Calculated properties

formula; space group; functional; heat of formation [eV atom⁻¹]
VOHF; R3m, no. 160; r²SCAN+rVV10; -2.12